| Compound | Space group | Case | Method | Remark | Result |
|---|---|---|---|---|---|
| fluorinated α-Al2O3(0001), with 15.3 F per nm² | - | reaction Al* + 3 F* + 2 PMe3(g) → Al vacancy + AlF3(PMe3)2(g) at a top Al atom (originally bonded to 3 O and 3 F), 1.37 nm² cell | RPBE//r²SCAN+rVV10 | not checked against measurements | net reaction energy per atom removed 0.84 eV |
| elementary step *AlH2(Me-amd) → *AlH2 + *Me-amd on the Al/Rh termination of RhAl(110) | - | Me-amd: N,N'-dimethylacetamidinate | harmonic transition-state theory on r²SCAN+rVV10//rev-vdW-DF2 | the same calculation in rev-vdW-DF2 missed its lab check on barriers; only an estimate, as no saddle converged; further bonds break past the saddle | log10 kf(200 °C) in s⁻¹ -10.2; log10 kf(300 °C) in s⁻¹ -6.4; log10 kf(400 °C) in s⁻¹ -3.7; log10 of the reverse rate constant in s⁻¹ at 300 °C, per site at unit coverages 4.6; log10 of the reaction probability per incident gas molecule at 300 °C 0.0 |
| a free-standing (101) film of 7 cation layers cut from monoclinic (P21/c) Hf0.5Zr0.5O2 | - | Hf and Zr in alternate planes, bare | r²SCAN+rVV10 | not checked against measurements | surface energy γ (mean of both faces) 2.02 J m⁻²; energy measured from that of the bulk P21/c monoclinic structure 741.4 meV per cation; vacuum-level difference ΔE_vac between the two sides (absolute value) 0.02 eV |
| dicobalt hexacarbonyl tert-butylacetylene adsorbed on β-Si3N4(0001) with 6.0 NH2 and 6.0 NH per nm² | - | coverage 0.67 per nm², intact | HSE06-D3//r²SCAN+rVV10 | not checked against measurements | adsorption energy E_ads (negative = exothermic) -0.93 eV |
| clean (101) facet of anatase-phase TiO2 | - | ordered monolayer of the thiol C11H22S (R-SH → RS* + H*, R = undec-10-enyl, H* on a surface anion), 5.17 molecules per nm², 2 per cell | r²SCAN+rVV10 on rev-vdW-DF2 geometries | this kind of calculation missed its lab check; such changes were mostly too negative; protons moved, so the layer isn't quite the equation's product | ΔΦ (vacuum level shift, no band bending) -1.01 eV |
| gas-phase reaction GeH2(CO) → GeH2 + CO | - | - | PBE0-D3(BJ) | not checked against measurements | bond dissociation enthalpy at 298 K 93.3 kJ mol⁻¹; reaction entropy at a temperature of 298 K and a pressure of 1 bar 130 J/(mol K) |
| 3-atom Ta cluster on Ru(0001), with a full layer of H in fcc hollows | - | lowest form found, including any reaction with the surface | DFT-PBEsol | the same calculation in r2SCAN+rVV10 missed its lab check; it reacts with the surface, and a lower structure may well be missing | island binding energy per atom with respect to well-separated adatoms (> 0 if bound) 1.08 eV; formation energy per atom relative to the bulk metal 0.69 eV; average binding energy per atom of the supported cluster, free-atom reference (positive = bound) 8.24 eV |
| Ru2Si | Pnma, no. 62 | single Ru self-diffusion hop by the vacancy mechanism, 2.76 Å jump with fractional vector -0.18, -0.5, -0.22, from the 4c Ru site whose nearest neighbor is Si at 2.45 Å to the 4c Ru site whose nearest neighbor is Si at 2.44 Å | PBEsol + a wind-force scattering model | the same calculation in r2SCAN missed its lab check; its sign is often wrong in transition metals | K (= Z*w·ρ, j ∥ jump direction, negative along the electron flow) 40 uOhm cm |
| SiO2 (amorphous, surface OH: 4.1 nm⁻²) | - | band of the O-H stretch of hydrogen-bonded OH bonded to Si (the lower in wavenumber of 2 such; one mode per cell) at the reacting site after the step O-SiHCl2* + H2O → O-SiHCl(OH)* + HCl (earlier: SiHCl3 binds at O-H and loses Cl as HCl), 1.5 nm² cell | r²SCAN+rVV10 | not checked against measurements; one small patch, and a learned potential made the glass; the product may have lower forms | infrared intensity I⊥ (per cell, field perpendicular to the surface plane) 5.5 km/mol |
| gas-phase ion-pair formation e⁻ + AlH2(vinyl) → AlH(vinyl)⁺ + H⁻ + e⁻ | - | - | CCSD(T)//ωB97X-D3(BJ) | not checked against measurements | thermodynamic threshold energy at 0 K 9.57 eV |
| one Ti atom on a free-standing GaS monolayer missing one S atom from its upper face | - | where it lands from below | r²SCAN+rVV10 | - | Bader partial charge of titanium 1.33 e; μ_Ti (Hirshfeld) 1.82 Bohr magnetons; total spin magnetic moment 2 Bohr magnetons; shortest Ti–S interatomic distance 2.40 Å |
| GaAs | - | gallium-site lead (Pb_Ga), charge +1, no free-carrier scattering | PBEsol (partly with r²SCAN force constants) + T-matrix and Boltzmann transport | the same calculation in r2SCAN missed its lab check on dopants that give free carriers; the defect's scattering is probably a little low; from a small supercell, whose images affect the defect strongly | defect concentration for a 10% reduction in lattice thermal conductivity at 300 K 6e+18 cm⁻³; defect concentration for a 50% reduction in lattice thermal conductivity at 300 K 1.7e+20 cm⁻³ |
| InGaZnO4 | P2/m | vacancy of In, Ga and Zn ordered in rows, charge -1, spin 1, on the In site with 6 O at a mean 2.19 Å, about C2h symmetry, nucleus: In with 6 O at 2.12 to 2.28 Å, 3.98 Å from the atom with the most spin, mean of 2 alike | DD-PBE0 on HSE06 geometries | this charge is never the stable one; the isotropic part lacks core polarization | A_iso(¹¹⁵In) -2.87 MHz; ¹¹⁵In dipolar hyperfine coupling T (A∥ = A_iso + 2T) -0.13 MHz |
| diamond (C) | - | iridium at a substitutional site (Ir_C) | DD-RSH-CAM | spin-orbit coupling matters here, and is left out; less sure for a partly filled d or f shell | donor level (+1/0) above Ev 3.38 eV; donor level (+1/0) below Ec 2.17 eV; acceptor level (0/-1) above Ev 4.46 eV; acceptor level (0/-1) below Ec 1.10 eV |
| the gas-phase ion-pair formation e⁻ + Al(C5Me5)Me2 → Al(C5Me5)Me⁺ + CH3⁻ + e⁻ | - | - | PBE0-D3(BJ)//ωB97X-D3(BJ) | not checked against measurements | thermodynamic threshold energy at 0 K 7.81 eV |
| 4H-SiC | P6_3mc, no. 186 | carbon-site beryllium (Be_C), on the quasi-cubic site of C, net spin 1 μB at charge -1 and 0 μB at charge -2 | DFT-r2SCAN | the same atoms are lower as another defect; such values missed their lab check | lattice relaxation energy in charge state -1, starting from the relaxed structure of charge state -2 0.40 eV; electron–phonon coupling strength (Huang–Rhys factor) in charge state -1, from the geometry of charge state -2 6.6; effective vibrational quantum ħΩ at charge -1 along the generalized coordinate Q between charge states -1 and -2 53 meV; lattice relaxation energy in charge state -2, starting from the relaxed structure of charge state -1 0.38 eV; electron–phonon coupling strength (Huang–Rhys factor) in charge state -2, from the geometry of charge state -1 6.4; effective vibrational quantum ħΩ at charge -2 along the generalized coordinate Q between charge states -1 and -2 51 meV |
| an isolated pair of neutral Ne and Cu atoms | - | lowest electronic state found, head-on collision, by centre-of-mass energy | scalar-relativistic Hartree-Fock | not checked against measurements | apsis of the collision at 1000 eV 0.4123 Å; apsis of the collision at 3000 eV 0.2699 Å |
| (0001)-oriented WZ AlN between two shorted SrVO3(001) electrodes terminated by SrO planes | - | 8 cation planes thick, cubic perovskite SrVO3 strained to fit the film, single domain, planes counted from the interface that the polarization points away from | r²SCAN+rVV10 | not checked against measurements; an electrode reconstructed; an interface reacted | avg. cation Bader charge, cation plane no. 1 2.39 e; avg. cation Bader charge, cation plane no. 2 2.40 e; avg. cation Bader charge, cation plane no. 3 2.40 e; avg. cation Bader charge, cation plane no. 4 2.40 e; avg. cation Bader charge, cation plane no. 5 2.40 e; avg. cation Bader charge, cation plane no. 6 2.40 e |
| wurtzite ZnO, 180° domain wall, (21-30) wall plane | - | an IDB* with a kink every 2½ cells, whose step moves those kinks, at -4% biaxial strain across the polar axis | DFT-r2SCAN | not checked against measurements | domain wall formation energy per unit area 242.6 mJ/m²; domain-wall motion barrier per unit wall area 146.3 mJ/m²; difference in polarization between the domains on either side of the wall 205.4 μC/cm² |
| non-crystalline In–Ga–Zn oxide with [In]:[Ga]:[Zn] = 10:1:1 | - | O atom (neighbours In at 2.12 Å (which has 5 O), In at 2.14 Å (5 O), In at 2.20 Å (5 O), Zn at 2.32 Å (5 O)), defect-free, quenched sample 1, 1 eV broadening, energy scale calibrated to ZnO's measured peak | r²SCAN with half a core hole | such values missed their lab check; a learned potential made the glass | onset energy of the oxygen K-edge NEXAFS spectrum at the 0.25 Mb level 531.40 eV; center of mass of the O K-edge XAS spectrum between 528 and 548 eV 538.15 eV; O K-edge NEXAFS peak position (1st of 2) 533.5 eV; O K-edge photoabsorption peak location (no. 2 of 2) 537.1 eV |
| silicon at the coincidence-lattice interface between Ru(0001) and the O-terminated (0001) face of α-quartz SiO2 | - | one solute atom per 0.82 nm², matched at 13:4 surface cells, rotated by 13.9°, SiO2 strained by -0.9% and -0.9% | RPBE | not checked against measurements; an idealized interface, with no sites tried inside the SiO2; a lower, rearranged form isn't counted | impurity segregation energy from substitutional solution in bulk ruthenium, energetically most favourable site (negative if bound) -1.54 eV |
| Mo5Si3 | I4/mcm, no. 140 | Si–vacancy pair on the Mo sublattice | RPBE + transition-state theory with r²SCAN vibrations | the same calculation in r2SCAN missed its lab check on diffusion in compounds | log10 of the defect diffusion coefficient along the c axis in cm²/s at 300 °C -21.8 |
| appearance of O⁺ from gaseous HCOOH under electron impact (co-products: HOCH + 2 e⁻) | - | parent molecule: formic acid | r²SCAN-D4//ωB97X-D3(BJ) | - | thermodynamic threshold energy at 0 K 21.46 eV |
| the reaction SiF3N(CH3)2* → N(CH3)2* + SiF3* on Si-terminated TaSi2(10-12) | - | - | RPBE//rev-vdW-DF2 | not checked against measurements | ΔEr (each adsorbed species calculated separately) -0.44 eV |
| rutile SnO2 | P42/mnm | N on O's site next to N on O's site, in its lowest form at each charge | DFT-r2SCAN | the supercell may bias an open shell's anisotropy; not checked against measurements | dE_f/dε for biaxial strain in the (001) plane, tension positive, q = 0 -94 meV/%; rate of change of the formation energy with uniaxial-stress tensile strain along [100], q = 0, lowest value over orientations -22 meV/%; dE_f/dε for uniaxial stress ∥ [100] (ε > 0 in tension, q = 0, max. over orientations) -16 meV/% |
| non-crystalline In–Ga–Zn oxide with [In]:[Ga]:[Zn] = 2:1:1 | - | O atom (bonded to 2 In and 1 Ga; to 3 In and 1 Ga without the defect; 3.38 Å from the defect) at interstitial H (charge -1; as a hydroxyl; nearest metals Zn at 2.5 Å, Zn at 2.6 Å, Ga at 2.7 Å, In at 2.8 Å and Ga at 3.0 Å) | HSE06 on r²SCAN geometries | such values missed their lab check; a learned potential made the glass; the structure isn't a minimum in HSE06; metals trap two of the electrons, and in HSE06 such forms are almost never as stable as charge +1; includes a lasting rearrangement of the glass | nuclear quadrupole coupling constant C_Q of ¹⁷O 4.32 MHz |
| gas-phase reaction SiH3(SH) → SiH3 + SH | - | - | r²SCAN-D4//PBE0-D3(BJ) | not checked against measurements | bond dissociation enthalpy at 298 K 351.3 kJ mol⁻¹ |
| hydroxylated monoclinic HfO2(-111) surface bearing 2.3 terminal OH/nm² and 2.3 bridging OH/nm², after 0.8 OH/nm² were substituted by Br | - | reaction OH(surface) + 1/2 Br2(g) → Br(surface) + 1/2 O2(g) + 1/2 H2(g), 1.31 nm² cell | rev-vdW-DF2//r²SCAN+rVV10 | not checked against measurements | mean differential reaction energy over the range from zero to this coverage 1.46 eV |
| vapor-phase conversion of Nb(CH3)3Cl2 and Si2H6 into NbH(CH3)2Cl2 and CH3SiH2SiH3 by exchange of ligands | - | - | ωB97X-D3(BJ) | - | S(products) − S(reactants) at 298 K and 1 bar 21.7 J/(mol K); ZPE contribution to the enthalpy of reaction 3.1 kJ mol⁻¹ |
| dissociative electron attachment to gas-phase NbOF3 yielding NbOF2⁻ + F | - | - | B2GP-PLYP-D3(BJ)//ωB97X-D3(BJ) | not checked against measurements | thermodynamic threshold energy at 0 K 4.68 eV |
| amorphous In-Zn mixed oxide with a molar In-to-Zn ratio of 2:1 | - | O atom (bonded to 4 In at 2.07 to 2.30 Å), defect-free, quenched sample 1 | LAK on r²SCAN geometries | such values missed their lab check; a learned potential made the glass | nuclear quadrupole coupling constant C_Q of ¹⁷O -1.53 MHz |
| polar orthorhombic (Pca21) HfO2 with Ce on 18.8% of the cation sites | - | stress-free, one quasi-random Hf26Ce6O64 cell, uniform polarization reversal with the polar and spacer layers swapping roles | r²SCAN+rVV10 | not checked against measurements | energy of the switched state relative to the initial state, with the dopant sites unchanged 1.0 meV per formula unit; c-axis spontaneous polarization, half the polarization change on switching 45.9 μC/cm² |